uncovered Pt(111) surface, reaction Cl* + H* → HCl (ligand's removal by adsorbed hydrogen; following HCl → Cl* + H*), in-plane supercell area 1.07 nm²
functional: transition-state theory on rev-vdW-DF2//r²SCAN+rVV10
remark: not checked against measurements; its electronic state is in doubt; the products lie above the transition state
log10(k/s⁻¹) from the start of the reaction path at 100 °C: 4.8
log10(k/s⁻¹) from the start of the reaction path at 200 °C: 6.7
log10(k/s⁻¹) from the start of the reaction path at 300 °C: 7.9
log10(k/s⁻¹) from the start of the reaction path at 400 °C: 8.8

α-cristobalite SiO2(101) surface with 4.9 single silanol groups/nm², reaction O-Si(SiCl3)(OH)2* + H2O → O-Si(OH)3* + SiHCl3 (co-reactant's ligand exchange; following O-H* + Si2Cl6 → O-Si(SiCl3)Cl2* + HCl and then O-Si(SiCl3)Cl2* + H2O → O-Si(SiCl3)Cl(OH)* + HCl and then O-Si(SiCl3)Cl(OH)* + H2O → O-Si(SiCl3)(OH)2* + HCl; the grafted Si is bonded to one O of the surface; SiCl3 = trichlorosilyl), A_cell = 1.63 nm²
functional: transition-state theory on RPBE//r²SCAN+rVV10
remark: r2SCAN+rVV10 missed its lab check on barriers; a higher saddle may lie on the way
log10 surface reaction rate constant (s⁻¹, from the adsorbed state, 300 °C): -2.4
log10 surface reaction rate constant (s⁻¹, from the adsorbed state, 400 °C): -0.3

otherwise H-saturated Si(001)(2×1), reaction Si4H10(g) → Si2H5* + Si2H5* (dissociative adsorption) at the two atoms of one dimer (bare Si and bare Si), in-plane supercell area 2.36 nm²
functional: transition-state theory on HSE06-D3(BJ)//r²SCAN+rVV10
remark: r2SCAN+rVV10 missed its lab check on barriers; a lower path may exist
log10 k_ads→TS (k in s⁻¹) at 800 °C: 10.3
log10 k_ads→TS (k in s⁻¹) at 1000 °C: 10.8

clean Ge(001)-(2×1) apart from the reaction site, reaction GeCl3* → GeCl2* + Cl* (decomposition of an adsorbed fragment; the group's Cl moves to a surface Ge atom that is two bonds from its site, and its Ge atom bonds to a surface Ge atom that is two bonds from its site) at the two atoms of one dimer (Ge-GeCl3 and Ge-Cl), in-plane supercell area 2.56 nm²
functional: transition-state theory on r²SCAN+rVV10
remark: this method missed its lab check on barriers; a higher saddle may lie on the way; a state with two lone dangling bonds may have a lower, spin-polarized form; other bonds change too
log₁₀ of the first-order rate constant for barrier crossing at 300 °C, in s⁻¹: 5.7
log₁₀ of the first-order rate constant for barrier crossing at 400 °C, in s⁻¹: 6.8
log₁₀ of the first-order rate constant for barrier crossing at 500 °C, in s⁻¹: 7.7

hydroxyl-covered (0001) face of hexagonal La2O3 with an areal density of 10.0 OH nm⁻², reaction OH* + H2O2 → OOH* + H2O (surface group's replacement), in-plane supercell area 1.20 nm²
functional: transition-state theory on RPBE//r²SCAN+rVV10
remark: not checked against measurements; a higher saddle may lie on the way; the barrier may be largely the molecule's release from another site; the product isn't quite the equation's
log10 k_ads→TS (k in s⁻¹) at 100 °C: 8.6
log10 k_ads→TS (k in s⁻¹) at 200 °C: 9.5
log10 k_ads→TS (k in s⁻¹) at 300 °C: 10.2
log10 k_ads→TS (k in s⁻¹) at 400 °C: 10.6

β-phase Si3N4(0001) with mixed surface termination, 6.0 NH2 plus 6.0 NH per nm², etch step (*N)2(*NH)Si(NH2) + HCl(g) + H2O(g) → (*N)2(*NH)SiCl + H2O(g) + NH3(g) (HCl replacing NH2, with H2O as the proton's relay), 1.50 nm² slab cell
functional: transition-state theory on HSE06-D3(BJ)//r²SCAN+rVV10
remark: r2SCAN+rVV10 missed its lab check on barriers; a higher saddle may lie on the way; the saddle covers only a later part of the step
log10 k_ads→TS (s⁻¹) at 25 °C, adsorbed state as reactant: -23.2
log10 k_ads→TS (s⁻¹) at 250 °C, adsorbed state as reactant: -7.3
log10 k_ads→TS (s⁻¹) at 600 °C, adsorbed state as reactant: 1.2

otherwise adsorbate-free InAs(110) surface, reaction H* + H* → H2(g) (recombinative desorption) at two bonded surface atoms (In-H and As-H), in-plane supercell area 1.57 nm²
functional: transition-state theory on ωB97M-V//r²SCAN+rVV10
remark: r2SCAN+rVV10 missed its lab check on barriers
log₁₀ of the first-order rate constant for barrier crossing at 400 °C, in s⁻¹: 1.1
log₁₀ of the first-order rate constant for barrier crossing at 550 °C, in s⁻¹: 3.3
log₁₀ of the first-order rate constant for barrier crossing at 700 °C, in s⁻¹: 4.8

monoclinic HfO2(-111) hydroxylated to 2.3 terminal OH/nm² and 2.3 bridging OH/nm², reaction O-H* + AlMeCl2 → O-AlCl2* + CH4 (first ligand exchange), A_cell = 1.31 nm²
functional: transition-state theory on RPBE//r²SCAN+rVV10
remark: r2SCAN+rVV10 missed its lab check on barriers; a barrierless path may exist
log10 surface reaction rate constant (s⁻¹, from the adsorbed state, 100 °C): 3.1
log10 surface reaction rate constant (s⁻¹, from the adsorbed state, 200 °C): 5.1
log10 surface reaction rate constant (s⁻¹, from the adsorbed state, 300 °C): 6.4
log10 surface reaction rate constant (s⁻¹, from the adsorbed state, 400 °C): 7.3

clean RuO2(110), etch step CCl4(g) → CCl3 (on 1 Ru) + Cl (on 1 Ru), where the CCl3 is held only through its Cl, with no bond from its C to the surface (CCl4 breaking its C-Cl bond), 1.18 nm² slab cell
functional: transition-state theory on r²SCAN+rVV10
remark: not checked against measurements; r2SCAN+rVV10's magnetism here may be an artefact
log10 k_ads→TS (s⁻¹) at 25 °C, adsorbed state as reactant: 8.1
log10 k_ads→TS (s⁻¹) at 250 °C, adsorbed state as reactant: 10.3
log10 k_ads→TS (s⁻¹) at 600 °C, adsorbed state as reactant: 11.4

bare monoclinic ZrO2(-111), reaction ZnEt* → Zn* + Et* (further dissociation; following ZnEt2 → ZnEt* + Et*; the grafted Zn is bonded to one O of the surface), 1.33 nm² cell
functional: transition-state theory on r²SCAN+rVV10
remark: not checked against measurements; the saddle may be that of another motion
log₁₀ of the first-order rate constant for barrier crossing at 100 °C, in s⁻¹: -16.8
log₁₀ of the first-order rate constant for barrier crossing at 200 °C, in s⁻¹: -10.7
log₁₀ of the first-order rate constant for barrier crossing at 300 °C, in s⁻¹: -6.8
log₁₀ of the first-order rate constant for barrier crossing at 400 °C, in s⁻¹: -4.0

otherwise clean InN(10-10), reaction CH3* + H* → CH4(g) (recombinative desorption) at two top atoms that face each other across a trough (In-CH3 and N-H), 1.61 nm² cell
functional: transition-state theory on RPBE//r²SCAN+rVV10
remark: r2SCAN+rVV10 missed its lab check on barriers
log₁₀ of the first-order rate constant for barrier crossing at 400 °C, in s⁻¹: 1.5
log₁₀ of the first-order rate constant for barrier crossing at 550 °C, in s⁻¹: 3.6
log₁₀ of the first-order rate constant for barrier crossing at 700 °C, in s⁻¹: 5.1

otherwise H-saturated Ge(001)(2×1), reaction F* + H* → HF(g) (recombinative desorption) at neighbouring atoms of two dimers in one row (Ge-F and Sn-H), in-plane supercell area 2.56 nm²
functional: transition-state theory on HSE06-D3(BJ)//r²SCAN+rVV10
remark: r2SCAN+rVV10 missed its lab check on barriers
log₁₀ of the first-order rate constant for barrier crossing at 300 °C, in s⁻¹: -1.4
log₁₀ of the first-order rate constant for barrier crossing at 400 °C, in s⁻¹: 0.8
log₁₀ of the first-order rate constant for barrier crossing at 500 °C, in s⁻¹: 2.4

hydroxylated alpha-Al2O3 (0001) surface with 15.3 bridging OH groups per square nanometre, reaction W(CO)6 → W(CO)5* + CO (neutral ligand's displacement), in-plane supercell area 1.37 nm²
functional: transition-state theory on r²SCAN+rVV10
remark: not checked against measurements; a lower path may exist
log10 k_ads→TS (k in s⁻¹) at 300 °C: -1.1
log10 k_ads→TS (k in s⁻¹) at 400 °C: 1.0

otherwise H-terminated Si(001)-(2×1) with rebonded SB steps, reaction CH3* + H* → CH4(g) (recombinative desorption) at two neighbouring rebonded atoms at a step's foot (Si-CH3 and Ge-H), in-plane supercell area 4.73 nm²
functional: transition-state theory on HSE06-D3(BJ)//r²SCAN+rVV10 with a CCSD(T) cluster correction
remark: r2SCAN+rVV10 missed its lab check on barriers; a state with two lone dangling bonds may have a lower, spin-polarized form
log₁₀ of the first-order rate constant for barrier crossing at 400 °C, in s⁻¹: -8.8
log₁₀ of the first-order rate constant for barrier crossing at 600 °C, in s⁻¹: -3.7
log₁₀ of the first-order rate constant for barrier crossing at 800 °C, in s⁻¹: -0.6
log₁₀ of the first-order rate constant for barrier crossing at 1000 °C, in s⁻¹: 1.6

MgCl2(10-14), ligand transfer Cl* + Hdmae → dmae* + HCl (dmae = 2-dimethylaminoethoxide), which hands dmae to a top Mg atom (originally bonded to 5 Cl), 1.56 nm² slab cell
functional: transition-state theory on HSE06-D3(BJ)//r²SCAN+rVV10
remark: r2SCAN+rVV10 missed its lab check on barriers; a lower path may exist
log10 k_ads→TS (s⁻¹) at 150 °C, adsorbed state as reactant: -1.9
log10 k_ads→TS (s⁻¹) at 250 °C, adsorbed state as reactant: 0.8
log10 k_ads→TS (s⁻¹) at 350 °C, adsorbed state as reactant: 2.7

pristine bixbyite In2O3(111), etch step Br2(g) → Br (on 1 O) + Br (on 2 In) (Br2 breaking its Br-Br bond), A_cell = 1.78 nm²
functional: transition-state theory on HSE06-D3(BJ)//r²SCAN+rVV10
remark: not checked against measurements; a barrierless path may exist; a lower path may exist
log10 of the elementary-step rate constant in s⁻¹ from the adsorbed state at T = 25 °C: 9.2
log10 of the elementary-step rate constant in s⁻¹ from the adsorbed state at T = 250 °C: 10.6
log10 of the elementary-step rate constant in s⁻¹ from the adsorbed state at T = 600 °C: 11.3

AlN(10-10) with NH2 and H coadsorbed on all surface Al and N sites, respectively (one per site), reaction N-H* + N-Ti(NH2)3* → (N)2Ti(NH2)2* + NH3 (condensation; following N-H* + TiCl4 → N-TiCl3* + HCl and then N-TiCl3* + NH3 → N-TiCl2(NH2)* + HCl and then N-TiCl2(NH2)* + NH3 → N-TiCl(NH2)2* + HCl and then N-TiCl(NH2)2* + NH3 → N-Ti(NH2)3* + HCl; the grafted Ti is bonded to one NH and one NH2 of the surface), A_cell = 0.93 nm²
functional: transition-state theory on RPBE//r²SCAN+rVV10
remark: not checked against measurements
base-10 logarithm of the rate constant in s⁻¹ for crossing the activation barrier at 100 °C: 3.0
base-10 logarithm of the rate constant in s⁻¹ for crossing the activation barrier at 200 °C: 4.9
base-10 logarithm of the rate constant in s⁻¹ for crossing the activation barrier at 300 °C: 6.1
base-10 logarithm of the rate constant in s⁻¹ for crossing the activation barrier at 400 °C: 6.9

otherwise clean GaN(10-10) under +1.5% in-plane strain, reaction CH3* + H* → CH4(g) (recombinative desorption) at two bonded surface atoms (Ga-CH3 and N-H), in-plane supercell area 1.35 nm²
functional: transition-state theory on r²SCAN+rVV10
remark: this method missed its lab check on barriers
log₁₀ of the first-order rate constant for barrier crossing at 700 °C, in s⁻¹: 1.6
log₁₀ of the first-order rate constant for barrier crossing at 900 °C, in s⁻¹: 3.6
log₁₀ of the first-order rate constant for barrier crossing at 1100 °C, in s⁻¹: 5.1

TiN(111), with a full layer of NH in the places of the next N, reaction N-TiI3* + NH3 → N-TiI2(NH2)* + HI (co-reactant's ligand exchange; following N-H* + TiI4 → N-TiI3* + HI; the grafted Ti is bonded to one N and two NH of the surface), 0.93 nm² cell
functional: transition-state theory on r²SCAN+rVV10
remark: this method missed its lab check on barriers; a higher saddle may lie on the way; the products lie above the transition state; the reference surface isn't in its lowest form
log10 k_ads→TS (k in s⁻¹) at 300 °C: -2.1
log10 k_ads→TS (k in s⁻¹) at 400 °C: 0.0

otherwise adsorbate-free GaAs(110) surface, reaction SH* → S* + H* (decomposition of an adsorbed fragment; the group's H moves to a surface As atom that is bonded to its site) at two bonded surface atoms (Ga-SH and As-H), in-plane supercell area 1.35 nm²
functional: transition-state theory on HSE06-D3(BJ)//r²SCAN+rVV10
remark: r2SCAN+rVV10 missed its lab check on barriers
log₁₀ of the first-order rate constant for barrier crossing at 400 °C, in s⁻¹: -2.0
log₁₀ of the first-order rate constant for barrier crossing at 550 °C, in s⁻¹: 0.7
log₁₀ of the first-order rate constant for barrier crossing at 700 °C, in s⁻¹: 2.5

hydroxylated β-Ga2O3(010), with 5.8 terminal OH and 5.8 bridging OH per nm², reaction O-Sn(OMe)3* + H2O → O-Sn(OH)(OMe)2* + MeOH (co-reactant's ligand exchange; following O-H* + Sn(OMe)4 → O-Sn(OMe)3* + MeOH; the grafted Sn is bonded to two O and one OH of the surface), 1.37 nm² cell
functional: transition-state theory on HSE06-D3(BJ)//r²SCAN+rVV10
remark: r2SCAN+rVV10 missed its lab check on barriers
log10 k_ads→TS (k in s⁻¹) at 300 °C: 2.3
log10 k_ads→TS (k in s⁻¹) at 400 °C: 3.8

monolayer h-BN, reaction ZnEt2 → ZnEt* + Et* (dissociative adsorption), 1.35 nm² cell
functional: transition-state theory on r²SCAN+rVV10
remark: this method missed its lab check on barriers
log10 surface reaction rate constant (s⁻¹, from the adsorbed state, 300 °C): -0.5
log10 surface reaction rate constant (s⁻¹, from the adsorbed state, 400 °C): 1.3

uncovered W(110) surface, reaction AlMe* → Al* + Me* (further dissociation; following AlMe3 → AlMe2* + Me* and then AlMe2* → AlMe* + Me*; the grafted Al is bonded to four W of the surface), in-plane supercell area 1.13 nm²
functional: transition-state theory on RPBE//r²SCAN+rVV10
remark: not checked against measurements
log₁₀ of the first-order rate constant for barrier crossing at 100 °C, in s⁻¹: -2.6
log₁₀ of the first-order rate constant for barrier crossing at 200 °C, in s⁻¹: 0.3
log₁₀ of the first-order rate constant for barrier crossing at 300 °C, in s⁻¹: 2.2
log₁₀ of the first-order rate constant for barrier crossing at 400 °C, in s⁻¹: 3.5

(01-12) GaF3 with one additional GaF3 unit, ligand transfer F* + Hacac → acac* + HF, which hands acac to the added Ga atom (originally bonded to 6 F), 2.01 nm² slab cell
functional: transition-state theory on HSE06-D3(BJ)//r²SCAN+rVV10
remark: r2SCAN+rVV10 missed its lab check on barriers; a bond has opened before the start, over an unknown barrier; a higher saddle may lie on the way; the barrier may be largely the molecule's release from another site
log10 k_ads→TS (s⁻¹) at 150 °C, adsorbed state as reactant: -2.2
log10 k_ads→TS (s⁻¹) at 250 °C, adsorbed state as reactant: 0.7
log10 k_ads→TS (s⁻¹) at 350 °C, adsorbed state as reactant: 2.6

otherwise clean GaSb(110), reaction H* + H* → H2(g) (recombinative desorption) at two top atoms that face each other across a trough (Ga-H and Sb-H), 1.58 nm² cell
functional: transition-state theory on rev-vdW-DF2//r²SCAN+rVV10
remark: r2SCAN+rVV10 missed its lab check on barriers
log₁₀ of the first-order rate constant for barrier crossing at 400 °C, in s⁻¹: 9.6
log₁₀ of the first-order rate constant for barrier crossing at 550 °C, in s⁻¹: 10.2
log₁₀ of the first-order rate constant for barrier crossing at 700 °C, in s⁻¹: 10.6

bare Pd(111), reaction TiCl4 → TiCl3* + Cl* (dissociative adsorption), 1.05 nm² cell
functional: transition-state theory on rev-vdW-DF2//r²SCAN+rVV10
remark: r2SCAN+rVV10 missed its lab check on barriers; its electronic state is in doubt
log10 k_ads→TS (k in s⁻¹) at 100 °C: 11.1
log10 k_ads→TS (k in s⁻¹) at 200 °C: 11.5
log10 k_ads→TS (k in s⁻¹) at 300 °C: 11.7
log10 k_ads→TS (k in s⁻¹) at 400 °C: 11.9

uncovered Ta(110) surface, reaction WF5* → WF4* + F* (further dissociation; following WF6 → WF5* + F*; the grafted W is bonded to four Ta of the surface), in-plane supercell area 1.23 nm²
functional: transition-state theory on RPBE//r²SCAN+rVV10
remark: not checked against measurements; its electronic state is in doubt; the starting surface has a lower form
log₁₀ of the first-order rate constant for barrier crossing at 100 °C, in s⁻¹: 4.9
log₁₀ of the first-order rate constant for barrier crossing at 200 °C, in s⁻¹: 6.4
log₁₀ of the first-order rate constant for barrier crossing at 300 °C, in s⁻¹: 7.3
log₁₀ of the first-order rate constant for barrier crossing at 400 °C, in s⁻¹: 8.0

amorphous Ta2O5 with 4.7 OH per nm², reaction O-TaCl4* + H2O → O-TaCl3(OH)* + HCl (co-reactant's ligand exchange; following O-H* + TaCl5 → O-TaCl4* + HCl; the grafted Ta is bonded to one O of the surface; one surface proton has also moved), 1.27 nm² cell
functional: transition-state theory on rev-vdW-DF2//r²SCAN+rVV10
remark: r2SCAN+rVV10 missed its lab check on barriers; one patch of a glass that a learned potential made; the barrier may be largely the molecule's release from another site; the products lie above the transition state; the reference surface relaxed to a lower form
log10 surface reaction rate constant (s⁻¹, from the adsorbed state, 400 °C): 5.9

clean MgO(100), ligand transfer O* + MoF6 → O-MoF5* + F*, which hands F to a top Mg atom (originally bonded to 5 O), 1.41 nm² slab cell
functional: transition-state theory on rev-vdW-DF2//r²SCAN+rVV10
remark: not checked against measurements; a higher saddle may lie on the way; a lower path may exist; the path was followed in a higher electronic state
log10 k_ads→TS (s⁻¹) at 150 °C, adsorbed state as reactant: -2.0
log10 k_ads→TS (s⁻¹) at 250 °C, adsorbed state as reactant: 1.1
log10 k_ads→TS (s⁻¹) at 350 °C, adsorbed state as reactant: 3.3

bare tetragonal W2N(001), of the β-Mo2N type, etch step *NH + HCl(g) → Cl (on 2 W) + *NH-H (HCl splitting its H-Cl bond; once the site has reacted with 1 HCl), 1.46 nm² cell
functional: transition-state theory on r²SCAN+rVV10
remark: not checked against measurements; a barrierless path may exist; a higher saddle may lie on the way; a lower path may exist; its electronic state is in doubt; the reference surface relaxed to a lower form; the saddle covers only a later part of the step; the surface is metastable, as it has a lower form
log10 of the rate constant for crossing the barrier from the initial state, in s⁻¹, at 25 °C: -13.6
log10 of the rate constant for crossing the barrier from the initial state, in s⁻¹, at 250 °C: -2.1
log10 of the rate constant for crossing the barrier from the initial state, in s⁻¹, at 600 °C: 4.0

uncovered Al(111) surface, reaction AlMe2* → AlMe* + Me* (further dissociation; following AlMe3 → AlMe2* + Me*; the grafted Al is bonded to two Al of the surface), in-plane supercell area 1.10 nm²
functional: transition-state theory on RPBE//r²SCAN+rVV10
remark: not checked against measurements
log₁₀ of the first-order rate constant for barrier crossing at 100 °C, in s⁻¹: 6.6
log₁₀ of the first-order rate constant for barrier crossing at 200 °C, in s⁻¹: 7.7
log₁₀ of the first-order rate constant for barrier crossing at 300 °C, in s⁻¹: 8.4
log₁₀ of the first-order rate constant for barrier crossing at 400 °C, in s⁻¹: 8.9

clean AlSb(110), reaction GaCl3(g) → GaCl2* + Cl* (dissociative adsorption; GaCl2 goes to the Sb atom and Cl to the Al atom) at two bonded surface atoms (bare Al and bare Sb), 1.61 nm² cell
functional: transition-state theory on HSE06-D3(BJ)//r²SCAN+rVV10
remark: r2SCAN+rVV10 missed its lab check on barriers; the saddle may be that of another motion
log10 k_ads→TS (k in s⁻¹) at 400 °C: 9.1
log10 k_ads→TS (k in s⁻¹) at 550 °C: 9.8
log10 k_ads→TS (k in s⁻¹) at 700 °C: 10.4